Relaxed structures from a DFT study of Ta on Si's site at the Si core of the basal 90° Shockley partial in SiC (P63mc)

They can include metastable forms and reference structures, such as a clean host or a free molecule. Learned potentials proposed many of the starting structures, and made any amorphous part.

The defect in the dipole's cell (C448Si447Ta, net moment 1 μB), relaxed in r2SCAN:
896
Lattice="19.5527 -20.1928 -1.5565 17.7566 20.1928 1.5522 0 0 12.3107" pbc="T T T"
Si 8.973 -2.387 -0.185
C 8.89 -5.505 -0.063
C 17.58 -17.965 -0.014
Si 19.37 -17.341 -0.009
C 19.455 -15.448 -0.011
Si 15.938 -14.796 -0.011
Si 21.243 -14.822 -0.012
C 15.97 -12.905 -0.011
C 21.284 -12.919 -0.013
Si 14.205 -12.277 -0.012
Si 19.512 -12.287 -0.012
Si 24.853 -12.309 -0.02
C 14.204 -10.403 -0.013
C 19.521 -10.394 -0.012
C 24.867 -10.397 -0.015
Si 12.428 -9.792 -0.014
Si 17.742 -9.764 -0.011
Si 23.087 -9.751 -0.013
Si 28.438 -9.767 -0.016
C 12.411 -7.918 -0.019
C 17.721 -7.871 -0.011
C 23.083 -7.835 -0.01
C 28.45 -7.841 -0.01
Si 8.883 -7.354 -0.035
Si 14.17 -7.283 -0.012
Si 19.49 -7.238 -0.01
Si 24.867 -7.187 -0.009
Si 30.242 -7.212 -0.017
C 14.129 -5.406 -0.009
C 19.436 -5.347 -0.008
C 30.274 -5.295 -0.021
C 24.851 -5.243 -0.003
Si 10.644 -4.888 -0.019
Si 5.411 -4.812 -0.021
Si 15.872 -4.747 -0.007
Si 21.2 -4.7 -0.011
Si 26.705 -4.665 0.027
Si 32.094 -4.693 -0.012
C 10.652 -3.057 -0.01
C 5.492 -2.926 -0.019
C 15.769 -2.856 0
C 21.08 -2.804 -0.014
C 32.183 -2.788 -0.017
Si 13.984 -2.254 0.002
Si 3.793 -2.238 0.01
Si 19.255 -2.192 -0.007
Si 30.4 -2.116 -0.026
C 13.779 -0.366 0.027
C 19.042 -0.306 -0.003
C 36.015 -0.303 -0.006
C 26.817 -2.799 0.092
Ta 24.775 -2.156 0.063
C 4.056 -0.345 0.071
Si 5.932 0.244 0.122
Si 11.987 0.229 0.07
Si 27.14 0.515 0.376
Si 9.403 0.204 1.201
C 8.072 -3.028 1.362
Si 25.064 0.522 1.388
C 8.965 2.095 1.412
C 20.232 -17.979 1.533
C 22.119 -15.464 1.529
C 16.806 -15.432 1.527
Si 23.919 -14.85 1.521
Si 18.584 -14.807 1.527
C 13.325 -12.884 1.528
C 18.623 -12.911 1.526
C 23.953 -12.938 1.521
Si 16.856 -12.281 1.526
Si 22.179 -12.293 1.525
C 11.549 -10.412 1.526
C 16.86 -10.397 1.526
C 22.192 -10.391 1.526
C 27.542 -10.41 1.523
Si 9.772 -9.809 1.524
Si 15.084 -9.777 1.527
Si 20.408 -9.761 1.527
Si 25.762 -9.755 1.524
C 9.765 -7.944 1.511
C 15.063 -7.893 1.525
C 20.392 -7.86 1.529
C 25.768 -7.829 1.529
Si 11.529 -7.326 1.526
Si 16.823 -7.256 1.528
Si 22.167 -7.226 1.529
Si 27.564 -7.205 1.542
C 6.258 -5.456 1.516
C 11.508 -5.465 1.529
C 16.771 -5.37 1.531
C 22.115 -5.331 1.53
Si 8.03 -4.877 1.457
Si 13.24 -4.787 1.529
Si 18.524 -4.723 1.531
Si 29.409 -4.664 1.54
C 2.893 -2.87 1.541
C 13.165 -2.897 1.541
C 18.406 -2.829 1.534
Si 6.374 -2.358 1.526
Si 11.394 -2.311 1.525
Si 16.603 -2.214 1.541
Si 21.896 -2.155 1.544
Si 33.131 -2.175 1.529
C 21.665 -0.277 1.533
C 33.366 -0.282 1.502
Si 19.872 0.338 1.545
Si 35.165 0.336 1.525
Si 29.928 0.393 1.524
C 14.376 2.178 1.55
C 19.71 2.228 1.544
Si 5.181 2.797 1.544
Si 10.749 2.757 1.515
Si 16.147 2.824 1.546
Si 21.452 2.882 1.544
Si 31.857 2.892 1.544
C 5.248 4.698 1.535
C 10.686 4.659 1.53
C 16.063 4.714 1.542
C 21.387 4.762 1.549
C 31.92 4.778 1.543
Si 7.055 5.308 1.508
Si 12.467 5.315 1.539
Si 17.833 5.359 1.543
Si 28.423 5.454 1.548
C 7.077 7.23 1.526
C 12.444 7.225 1.54
C 17.796 7.253 1.543
C 23.116 7.286 1.548
C 28.425 7.32 1.543
Si 10.655 7.851 1.537
Si 16.012 7.871 1.543
Si 21.34 7.89 1.545
Si 26.649 7.914 1.548
C 10.661 9.768 1.541
C 16.008 9.765 1.544
C 21.329 9.768 1.543
C 26.643 9.775 1.538
Si 14.231 10.401 1.543
Si 19.558 10.398 1.543
Si 24.868 10.383 1.54
C 14.256 12.307 1.546
C 19.574 12.288 1.544
C 24.867 12.251 1.535
Si 16.044 12.93 1.546
Si 21.349 12.9 1.542
C 16.102 14.824 1.549
C 21.392 14.781 1.543
Si 17.897 15.45 1.549
C 27.585 -5.301 1.563
Si 23.887 -4.69 1.556
C 23.704 -2.807 1.649
C 29.51 -2.769 1.554
Si 27.73 -2.108 1.609
C 11.152 -0.422 1.591
C 1.347 -0.316 1.551
C 16.383 -0.329 1.558
Si 3.153 0.303 1.567
Si 14.563 0.285 1.582
C 3.353 2.195 1.551
C 30.083 2.286 1.558
C 24.904 2.389 1.56
Si 26.656 2.984 1.601
C 26.662 4.842 1.573
Si 23.142 5.407 1.553
C 18.011 17.347 1.555
Si 16.264 17.995 1.552
C 28.159 -0.245 1.733
C 6.745 -0.522 1.758
C 8.277 -0.527 2.472
Si 8.808 -2.358 2.905
Si 8.883 -7.341 3.045
C 8.879 -5.481 3.02
Si 10.618 -4.832 3.049
C 24.392 -0.224 3.007
C 30.825 -0.25 3.016
Si 22.54 0.371 3.05
Si 7.94 2.719 2.971
C 7.953 4.642 3.025
C 17.575 -17.964 3.066
Si 19.367 -17.34 3.069
C 19.452 -15.447 3.067
Si 15.948 -14.782 3.067
Si 21.241 -14.821 3.066
C 15.976 -12.897 3.067
C 21.282 -12.918 3.064
Si 14.207 -12.278 3.068
Si 19.51 -12.287 3.066
Si 24.855 -12.311 3.057
C 14.206 -10.405 3.066
C 19.52 -10.394 3.067
C 24.868 -10.398 3.063
Si 12.431 -9.796 3.064
Si 17.741 -9.766 3.067
Si 23.085 -9.755 3.066
Si 28.438 -9.768 3.067
C 12.418 -7.928 3.059
C 17.719 -7.873 3.067
C 23.079 -7.843 3.068
C 28.452 -7.844 3.079
Si 14.172 -7.284 3.063
Si 19.488 -7.24 3.068
Si 24.864 -7.204 3.071
Si 30.244 -7.213 3.078
C 14.132 -5.407 3.064
C 19.432 -5.35 3.07
C 24.839 -5.294 3.075
C 30.278 -5.297 3.09
Si 5.411 -4.818 3.065
Si 15.871 -4.746 3.07
Si 21.194 -4.702 3.071
Si 32.101 -4.7 3.078
Si 26.634 -4.629 3.074
C 5.498 -2.94 3.072
C 10.574 -2.937 3.055
C 15.765 -2.853 3.077
C 21.055 -2.809 3.079
C 32.206 -2.805 3.085
C 26.586 -2.695 3.072
Si 3.788 -2.247 3.08
Si 13.975 -2.248 3.085
Si 19.245 -2.194 3.079
Si 24.69 -2.098 3.086
Si 30.442 -2.115 3.079
C 13.693 -0.366 3.14
C 3.974 -0.349 3.11
C 19.03 -0.311 3.076
C 36.005 -0.301 3.076
Si 5.766 0.241 3.146
Si 0.506 0.322 3.094
Si 17.235 0.314 3.087
Si 32.567 0.361 3.053
C 6.067 2.132 3.067
C 11.658 2.12 3.086
C 17.061 2.207 3.083
C 22.345 2.257 3.08
C 32.711 2.255 3.077
C 27.525 2.372 3.148
Si 2.487 2.832 3.092
Si 13.448 2.783 3.089
Si 18.815 2.849 3.081
Si 24.066 2.934 3.102
Si 34.485 2.871 3.077
Si 29.274 2.995 3.093
C 13.374 4.681 3.08
C 18.735 4.735 3.082
C 24.025 4.806 3.103
C 29.298 4.848 3.083
Si 9.757 5.278 3.064
Si 15.154 5.336 3.082
Si 20.494 5.381 3.085
Si 25.78 5.443 3.107
Si 31.068 5.434 3.082
C 9.758 7.207 3.074
C 15.121 7.239 3.082
C 20.46 7.268 3.084
C 25.768 7.31 3.091
Si 7.978 7.862 3.069
Si 13.333 7.859 3.081
Si 18.681 7.881 3.082
Si 23.993 7.905 3.086
Si 29.309 7.916 3.082
C 13.334 9.766 3.083
C 18.672 9.768 3.082
C 23.983 9.771 3.08
Si 11.556 10.415 3.081
Si 16.9 10.4 3.082
Si 22.212 10.392 3.081
C 11.575 12.339 3.085
C 16.922 12.298 3.084
C 22.218 12.272 3.08
Si 13.372 12.949 3.084
Si 18.702 12.919 3.084
Si 23.991 12.868 3.074
C 13.421 14.849 3.086
C 18.758 14.809 3.087
Si 20.542 15.428 3.084
Si 15.23 15.467 3.088
C 15.339 17.365 3.089
Si 18.916 17.98 3.095
Si 11.816 0.219 3.187
Si 27.875 0.559 3.441
Si 8.338 0.213 4.293
C 8.058 -3.007 4.496
Si 29.97 0.536 4.473
C 8.794 2.081 4.502
C 20.231 -17.977 4.607
Si 22.037 -17.358 4.61
C 22.118 -15.463 4.603
C 16.803 -15.434 4.606
Si 18.583 -14.809 4.607
Si 23.918 -14.849 4.596
C 13.322 -12.891 4.607
C 18.623 -12.912 4.606
C 23.953 -12.937 4.596
Si 16.856 -12.281 4.607
Si 22.178 -12.294 4.602
C 11.549 -10.412 4.603
C 16.859 -10.397 4.606
C 22.192 -10.393 4.604
C 27.54 -10.414 4.6
Si 9.773 -9.81 4.599
Si 15.083 -9.776 4.605
Si 20.409 -9.759 4.605
Si 25.763 -9.756 4.603
C 9.766 -7.946 4.584
C 15.061 -7.892 4.604
C 20.394 -7.857 4.606
C 25.766 -7.833 4.608
Si 11.528 -7.324 4.589
Si 16.823 -7.256 4.606
Si 22.171 -7.219 4.606
Si 27.551 -7.184 4.613
C 6.259 -5.462 4.597
C 11.507 -5.459 4.582
C 16.769 -5.371 4.609
C 22.127 -5.32 4.607
C 27.543 -5.249 4.625
Si 8.022 -4.868 4.556
Si 13.246 -4.799 4.603
Si 18.522 -4.724 4.61
Si 23.907 -4.667 4.61
Si 29.349 -4.609 4.609
C 2.895 -2.865 4.621
C 13.178 -2.919 4.612
C 18.399 -2.832 4.616
C 23.809 -2.764 4.613
C 29.35 -2.634 4.606
Si 11.412 -2.365 4.625
Si 6.378 -2.299 4.608
Si 16.602 -2.216 4.618
Si 21.942 -2.166 4.604
Si 33.142 -2.175 4.612
C 1.362 -0.316 4.641
C 16.395 -0.33 4.625
C 21.683 -0.287 4.58
C 33.365 -0.282 4.608
Si 14.588 0.288 4.641
Si 19.881 0.332 4.603
Si 35.163 0.338 4.618
Si 25.112 0.398 4.6
C 3.368 2.19 4.634
C 14.392 2.181 4.623
C 19.712 2.224 4.617
C 24.954 2.292 4.635
C 30.139 2.387 4.622
Si 10.68 2.684 4.598
Si 5.201 2.783 4.627
Si 16.154 2.827 4.621
Si 21.455 2.871 4.617
Si 31.89 2.935 4.618
C 10.653 4.619 4.61
C 5.255 4.688 4.615
C 16.067 4.716 4.62
C 21.388 4.756 4.622
C 26.661 4.833 4.649
C 31.939 4.807 4.619
Si 7.063 5.294 4.587
Si 12.45 5.295 4.616
Si 17.835 5.36 4.621
Si 23.136 5.421 4.628
Si 28.424 5.445 4.631
C 7.08 7.221 4.604
C 12.436 7.214 4.618
C 17.797 7.254 4.621
C 23.112 7.294 4.625
C 28.425 7.314 4.623
Si 10.653 7.852 4.614
Si 16.013 7.871 4.62
Si 21.337 7.894 4.623
Si 26.65 7.913 4.627
C 10.661 9.768 4.619
C 16.008 9.766 4.621
C 21.327 9.77 4.62
C 26.643 9.773 4.616
Si 14.232 10.403 4.621
Si 19.558 10.398 4.621
Si 24.869 10.385 4.617
C 14.256 12.31 4.623
C 19.573 12.288 4.622
C 24.868 12.255 4.612
Si 16.045 12.93 4.623
Si 21.348 12.899 4.62
C 16.102 14.825 4.626
C 21.391 14.78 4.621
Si 17.897 15.452 4.626
C 18.011 17.35 4.633
Si 16.261 17.995 4.631
Si 27.388 -2.066 4.672
C 6.593 -0.402 4.687
Si 3.181 0.299 4.667
Si 26.667 2.972 4.675
C 11.021 -0.535 4.835
C 26.888 -0.235 4.797
C 9.48 -0.555 5.513
Si 8.973 -2.387 5.97
C 17.579 -17.965 6.142
Si 19.37 -17.341 6.146
C 19.454 -15.448 6.145
Si 15.937 -14.796 6.144
Si 21.243 -14.823 6.144
C 15.969 -12.905 6.144
C 21.283 -12.919 6.142
Si 14.204 -12.277 6.144
Si 19.512 -12.287 6.143
Si 24.853 -12.31 6.135
C 14.204 -10.403 6.143
C 19.521 -10.394 6.144
C 24.866 -10.398 6.141
Si 12.428 -9.792 6.142
Si 17.742 -9.765 6.144
Si 23.085 -9.754 6.143
Si 28.436 -9.765 6.139
C 12.411 -7.918 6.136
C 17.721 -7.872 6.145
C 23.078 -7.842 6.145
C 28.448 -7.837 6.145
Si 8.883 -7.354 6.12
Si 14.17 -7.284 6.143
Si 19.49 -7.239 6.146
Si 24.862 -7.199 6.146
Si 30.241 -7.21 6.138
C 8.89 -5.505 6.092
C 14.128 -5.407 6.146
C 19.435 -5.348 6.147
C 30.27 -5.293 6.134
Si 10.644 -4.888 6.136
Si 5.411 -4.812 6.134
Si 15.871 -4.748 6.149
Si 21.2 -4.702 6.146
Si 32.091 -4.692 6.143
C 10.651 -3.057 6.146
C 5.493 -2.926 6.136
C 21.079 -2.807 6.143
C 32.174 -2.786 6.139
Si 19.257 -2.195 6.149
Si 30.385 -2.111 6.127
C 24.229 -0.254 6.102
C 30.644 -0.219 6.081
Si 22.483 0.356 6.128
Si 32.498 0.37 6.126
C 11.684 2.121 6.141
Si 7.951 2.723 6.09
C 7.956 4.644 6.125
Si 9.758 5.281 6.144
Si 7.978 7.86 6.146
C 24.835 -5.288 6.151
Si 26.626 -4.622 6.184
C 15.766 -2.857 6.156
C 26.57 -2.687 6.245
Si 13.982 -2.254 6.158
Si 3.793 -2.237 6.166
Si 24.645 -2.108 6.164
C 13.777 -0.366 6.182
C 4.056 -0.345 6.226
C 19.046 -0.31 6.152
C 36.015 -0.303 6.15
Si 11.986 0.228 6.225
Si 0.502 0.324 6.168
Si 17.232 0.313 6.165
C 6.098 2.141 6.183
C 17.061 2.206 6.162
C 22.34 2.251 6.151
C 32.698 2.255 6.156
C 27.512 2.352 6.228
Si 13.46 2.795 6.153
Si 18.818 2.844 6.159
Si 24.06 2.94 6.155
Si 29.266 2.944 6.176
Si 34.481 2.867 6.158
C 13.379 4.688 6.155
C 18.736 4.732 6.16
C 24.023 4.807 6.16
C 29.291 4.817 6.169
Si 15.156 5.339 6.156
Si 20.496 5.377 6.161
Si 25.78 5.441 6.182
Si 31.061 5.423 6.16
C 9.759 7.208 6.152
C 15.123 7.24 6.158
C 20.461 7.265 6.161
C 25.768 7.309 6.168
Si 13.334 7.858 6.156
Si 18.681 7.88 6.16
Si 23.992 7.904 6.163
Si 29.309 7.918 6.16
C 13.336 9.763 6.158
C 18.673 9.767 6.16
C 23.984 9.771 6.157
Si 11.559 10.41 6.159
Si 16.9 10.4 6.16
Si 22.212 10.392 6.159
C 11.582 12.327 6.164
C 16.922 12.298 6.162
C 22.218 12.271 6.158
Si 13.376 12.946 6.165
Si 18.703 12.92 6.161
Si 23.992 12.866 6.153
C 13.428 14.845 6.169
C 18.758 14.81 6.164
Si 20.543 15.431 6.163
Si 15.234 15.465 6.167
C 15.347 17.363 6.171
Si 18.919 17.981 6.175
Si 5.932 0.244 6.277
Si 27.166 0.535 6.528
Si 9.403 0.204 7.356
C 8.072 -3.028 7.518
Si 8.03 -4.877 7.612
Si 25.071 0.545 7.558
C 8.965 2.095 7.568
C 20.232 -17.979 7.688
C 22.119 -15.465 7.684
C 16.805 -15.433 7.682
Si 23.919 -14.85 7.677
Si 18.583 -14.808 7.682
C 13.324 -12.886 7.684
C 18.623 -12.911 7.682
C 23.953 -12.938 7.676
Si 16.855 -12.282 7.682
Si 22.178 -12.294 7.68
C 11.549 -10.412 7.682
C 16.86 -10.398 7.682
C 22.192 -10.392 7.682
C 27.541 -10.413 7.676
Si 9.772 -9.809 7.679
Si 15.083 -9.777 7.682
Si 20.409 -9.76 7.683
Si 25.763 -9.756 7.679
C 9.765 -7.944 7.667
C 15.063 -7.894 7.681
C 20.393 -7.859 7.684
C 25.767 -7.834 7.684
Si 11.529 -7.326 7.681
Si 16.823 -7.256 7.684
Si 22.169 -7.222 7.684
Si 27.556 -7.194 7.687
C 6.258 -5.456 7.671
C 11.508 -5.465 7.684
C 16.77 -5.371 7.686
C 22.12 -5.325 7.686
C 27.566 -5.275 7.698
Si 13.24 -4.788 7.684
Si 18.523 -4.724 7.686
Si 23.896 -4.671 7.683
Si 29.395 -4.661 7.686
C 2.893 -2.87 7.697
C 13.164 -2.897 7.697
C 18.402 -2.831 7.686
C 23.776 -2.778 7.666
C 29.467 -2.764 7.686
Si 6.374 -2.358 7.681
Si 11.393 -2.311 7.681
Si 16.601 -2.215 7.695
Si 21.934 -2.169 7.684
Si 33.13 -2.175 7.68
C 11.152 -0.422 7.747
C 1.347 -0.316 7.706
C 16.381 -0.33 7.711
C 21.684 -0.287 7.683
C 33.363 -0.282 7.657
Si 3.154 0.303 7.723
Si 14.562 0.285 7.737
Si 19.883 0.332 7.693
Si 35.164 0.336 7.68
Si 29.923 0.392 7.681
C 3.353 2.195 7.706
C 14.376 2.178 7.704
C 19.718 2.225 7.696
C 30.08 2.285 7.714
C 24.904 2.393 7.706
Si 5.181 2.797 7.699
Si 10.749 2.757 7.67
Si 16.147 2.823 7.7
Si 21.462 2.871 7.695
Si 31.856 2.892 7.7
C 5.248 4.698 7.69
C 10.686 4.659 7.686
C 16.063 4.714 7.697
C 21.391 4.754 7.7
C 26.663 4.844 7.731
C 31.919 4.778 7.699
Si 7.055 5.307 7.663
Si 12.467 5.315 7.694
Si 17.833 5.358 7.697
Si 23.142 5.408 7.706
Si 28.424 5.455 7.704
C 7.077 7.228 7.682
C 12.443 7.225 7.696
C 17.796 7.253 7.698
C 23.116 7.286 7.703
C 28.425 7.32 7.698
Si 10.655 7.851 7.692
Si 16.012 7.871 7.698
Si 21.34 7.891 7.699
Si 26.65 7.914 7.704
C 10.66 9.769 7.696
C 16.009 9.765 7.699
C 21.329 9.768 7.698
C 26.644 9.775 7.694
Si 14.232 10.401 7.699
Si 19.559 10.398 7.699
Si 24.868 10.383 7.696
C 14.257 12.306 7.702
C 19.574 12.288 7.7
C 24.867 12.251 7.69
Si 16.045 12.929 7.702
Si 21.349 12.9 7.697
C 16.104 14.823 7.704
C 21.392 14.781 7.698
Si 17.898 15.45 7.705
C 18.013 17.347 7.711
Si 16.266 17.995 7.708
Si 27.672 -2.101 7.76
Si 26.658 2.988 7.759
C 6.745 -0.522 7.913
C 28.152 -0.245 7.896
C 8.276 -0.527 8.627
Si 8.808 -2.358 9.061
Si 7.94 2.719 9.127
C 17.575 -17.964 9.221
Si 19.367 -17.34 9.224
C 19.452 -15.447 9.222
Si 15.947 -14.784 9.222
Si 21.241 -14.821 9.221
C 15.976 -12.899 9.222
C 21.282 -12.918 9.22
Si 14.207 -12.279 9.223
Si 19.51 -12.286 9.221
Si 24.855 -12.311 9.213
C 14.206 -10.406 9.222
C 19.521 -10.394 9.222
C 24.868 -10.398 9.219
Si 12.431 -9.797 9.22
Si 17.741 -9.766 9.222
Si 23.086 -9.754 9.22
Si 28.437 -9.768 9.216
C 12.418 -7.928 9.215
C 17.72 -7.873 9.223
C 23.079 -7.842 9.222
C 28.452 -7.844 9.222
Si 8.883 -7.341 9.201
Si 14.172 -7.284 9.218
Si 19.489 -7.239 9.223
Si 24.863 -7.2 9.221
Si 30.244 -7.213 9.227
C 8.879 -5.481 9.175
C 14.132 -5.407 9.219
C 19.433 -5.35 9.225
C 24.838 -5.29 9.218
C 30.278 -5.298 9.233
Si 5.411 -4.818 9.22
Si 10.617 -4.832 9.204
Si 15.872 -4.746 9.225
Si 21.196 -4.701 9.223
Si 32.101 -4.7 9.226
Si 26.633 -4.631 9.227
C 5.498 -2.94 9.228
C 10.574 -2.938 9.211
C 15.765 -2.853 9.232
C 21.062 -2.81 9.217
C 32.202 -2.805 9.228
C 26.587 -2.699 9.235
Si 3.788 -2.247 9.236
Si 13.975 -2.248 9.24
Si 19.25 -2.195 9.224
Si 24.68 -2.105 9.164
Si 30.438 -2.117 9.217
C 19.029 -0.311 9.222
C 36.005 -0.302 9.23
C 24.401 -0.226 9.151
C 30.818 -0.25 9.172
Si 0.506 0.322 9.248
Si 17.234 0.314 9.238
Si 22.54 0.369 9.202
Si 32.564 0.36 9.208
C 6.067 2.131 9.222
C 11.658 2.12 9.241
C 17.061 2.207 9.235
C 22.345 2.256 9.238
C 32.709 2.254 9.232
Si 2.487 2.831 9.248
Si 13.448 2.783 9.244
Si 18.815 2.848 9.232
Si 34.484 2.87 9.232
Si 29.271 2.99 9.25
C 7.953 4.641 9.181
C 13.374 4.681 9.235
C 18.735 4.735 9.235
C 29.296 4.844 9.239
Si 9.757 5.278 9.22
Si 15.154 5.336 9.237
Si 20.494 5.381 9.236
Si 31.067 5.432 9.238
C 9.758 7.206 9.23
C 15.121 7.239 9.237
C 20.46 7.268 9.237
C 25.768 7.31 9.247
Si 7.978 7.86 9.224
Si 13.333 7.859 9.236
Si 18.681 7.881 9.237
Si 23.992 7.904 9.242
Si 29.309 7.916 9.238
C 13.334 9.765 9.238
C 18.673 9.767 9.237
C 23.983 9.771 9.235
Si 11.557 10.415 9.235
Si 16.9 10.4 9.238
Si 22.212 10.392 9.236
C 11.576 12.338 9.238
C 16.922 12.298 9.24
C 22.218 12.272 9.236
Si 13.373 12.948 9.238
Si 18.703 12.919 9.239
Si 23.992 12.868 9.229
C 13.422 14.848 9.238
C 18.758 14.808 9.242
Si 20.543 15.428 9.24
Si 15.231 15.466 9.241
C 15.339 17.365 9.242
C 13.693 -0.366 9.294
C 3.974 -0.349 9.265
Si 5.766 0.241 9.301
Si 11.816 0.219 9.342
C 27.519 2.363 9.308
Si 24.063 2.937 9.256
C 24.025 4.807 9.256
Si 25.78 5.444 9.264
Si 18.917 17.98 9.25
Si 27.854 0.544 9.611
Si 8.338 0.213 10.448
C 23.761 -2.764 10.65
Si 29.963 0.528 10.635
C 9.766 -7.946 10.739
Si 11.528 -7.324 10.744
C 11.507 -5.459 10.737
Si 8.021 -4.869 10.711
Si 23.899 -4.661 10.74
C 8.058 -3.007 10.651
C 29.387 -2.643 10.742
Si 21.927 -2.154 10.744
C 21.661 -0.281 10.725
Si 19.869 0.335 10.75
C 8.794 2.081 10.658
Si 7.063 5.294 10.743
C 20.231 -17.977 10.762
Si 22.037 -17.358 10.766
C 22.119 -15.463 10.759
C 16.803 -15.435 10.761
Si 18.583 -14.809 10.762
Si 23.918 -14.848 10.752
C 13.321 -12.892 10.762
C 18.622 -12.912 10.761
C 23.953 -12.937 10.752
Si 16.856 -12.281 10.762
Si 22.179 -12.293 10.758
C 11.549 -10.412 10.759
C 16.859 -10.397 10.762
C 22.192 -10.39 10.76
C 27.541 -10.411 10.754
Si 9.773 -9.81 10.754
Si 15.083 -9.775 10.76
Si 20.41 -9.759 10.761
Si 25.762 -9.753 10.758
C 15.062 -7.891 10.759
C 20.395 -7.857 10.762
C 25.766 -7.826 10.762
Si 16.823 -7.255 10.761
Si 22.171 -7.219 10.761
Si 27.559 -7.197 10.759
C 6.259 -5.462 10.752
C 16.77 -5.37 10.764
C 22.125 -5.321 10.763
C 27.563 -5.279 10.762
Si 13.247 -4.798 10.758
Si 18.524 -4.723 10.764
Si 29.363 -4.618 10.756
C 2.895 -2.865 10.776
C 13.179 -2.918 10.768
C 18.405 -2.83 10.766
Si 11.413 -2.365 10.781
Si 6.378 -2.299 10.764
Si 16.605 -2.215 10.771
Si 33.14 -2.176 10.763
Si 27.457 -2.096 10.82
C 6.593 -0.402 10.843
C 1.362 -0.316 10.796
C 16.397 -0.329 10.778
C 33.365 -0.283 10.761
Si 3.181 0.299 10.822
Si 14.588 0.288 10.795
Si 35.162 0.337 10.772
Si 25.089 0.402 10.761
C 3.368 2.19 10.79
C 14.392 2.181 10.778
C 19.706 2.227 10.769
C 24.949 2.298 10.786
C 30.136 2.38 10.777
Si 10.68 2.684 10.754
Si 5.201 2.783 10.783
Si 16.154 2.827 10.775
Si 21.445 2.882 10.77
Si 31.887 2.931 10.773
Si 26.664 2.97 10.836
C 10.653 4.619 10.765
C 5.255 4.688 10.77
C 16.068 4.716 10.774
C 21.384 4.763 10.773
C 26.66 4.831 10.806
C 31.938 4.804 10.775
Si 12.45 5.295 10.771
Si 17.836 5.36 10.775
Si 23.136 5.42 10.784
Si 28.423 5.444 10.788
C 7.08 7.221 10.759
C 12.436 7.214 10.773
C 17.798 7.254 10.776
C 23.112 7.293 10.78
C 28.425 7.313 10.779
Si 10.653 7.852 10.769
Si 16.013 7.871 10.775
Si 21.337 7.893 10.777
Si 26.65 7.912 10.783
C 10.661 9.768 10.773
C 16.008 9.766 10.776
C 21.327 9.769 10.775
C 26.643 9.773 10.772
Si 14.232 10.403 10.776
Si 19.558 10.398 10.776
Si 24.869 10.384 10.773
C 14.256 12.31 10.777
C 19.573 12.288 10.778
C 24.868 12.255 10.767
Si 16.045 12.93 10.778
Si 21.348 12.899 10.776
C 16.102 14.825 10.78
C 21.391 14.779 10.777
Si 17.897 15.452 10.781
C 18.01 17.35 10.787
Si 16.261 17.995 10.784
C 11.021 -0.535 10.991
C 26.86 -0.278 10.973
C 9.48 -0.555 11.668
C 24.139 -0.161 12.25
C 30.649 -0.222 12.237
Si 7.951 2.723 12.245
Si 0.502 0.323 12.322
Si 17.23 0.314 12.321
Si 22.424 0.398 12.277
Si 32.501 0.369 12.281
C 6.098 2.141 12.338
C 11.685 2.121 12.297
C 17.059 2.207 12.317
C 22.313 2.281 12.308
C 32.698 2.254 12.311
Si 13.46 2.795 12.308
Si 18.814 2.846 12.314
Si 24.054 2.932 12.317
Si 29.262 2.939 12.331
Si 34.481 2.867 12.313
C 7.957 4.645 12.28
C 13.379 4.688 12.311
C 18.735 4.734 12.315
C 24.021 4.804 12.316
C 29.291 4.814 12.324
Si 9.758 5.282 12.299
Si 15.157 5.339 12.312
Si 20.495 5.38 12.316
Si 25.778 5.44 12.338
Si 31.06 5.421 12.316
C 9.759 7.209 12.307
C 15.123 7.24 12.313
C 20.46 7.267 12.316
C 25.767 7.308 12.323
Si 7.978 7.862 12.301
Si 13.334 7.858 12.311
Si 18.681 7.881 12.315
Si 23.992 7.904 12.319
Si 29.309 7.917 12.315
C 13.336 9.763 12.313
C 18.672 9.767 12.315
C 23.984 9.771 12.313
Si 11.558 10.411 12.313
Si 16.899 10.4 12.315
Si 22.212 10.391 12.314
C 11.58 12.328 12.317
C 16.921 12.298 12.317
C 22.218 12.271 12.313
Si 13.375 12.946 12.318
Si 18.702 12.919 12.317
Si 23.992 12.865 12.308
C 13.427 14.845 12.321
C 18.758 14.81 12.319
Si 20.543 15.431 12.318
Si 15.233 15.465 12.321
C 15.345 17.363 12.324
Si 18.918 17.981 12.33
C 27.511 2.338 12.382
